DFT results

- K4Hf5O12 [P-3m1], (10-12) surface: r2SCAN+rVV10 surface energy 1.25 J/m²
- TlGa15Mo8O48 [Fmm2]: r2SCAN meta-GGA density 6.12 g/cm³, energy above competing phases 84 meV/atom, cohesive energy 5.09 eV/atom
- Zn2Pt3Sm [#191]: r2SCAN meta-GGA bulk modulus 163 GPa
- Li2HgSiO4 [Pmn21]: HSE06 hybrid DFT calculated band gap 3.02 eV